Calculated properties

[HSE06 + spin-orbit coupling] Ba2Cu2ThS5 (C2/m, No. 12), n-type carriers: maximum power factor divided by relaxation time at 300 K = 3.5 ×10¹⁰ W/(m K² s), maximum power factor divided by relaxation time at 600 K = 9.4 ×10¹⁰ W/(m K² s), maximum power factor divided by relaxation time at 900 K = 15 ×10¹⁰ W/(m K² s)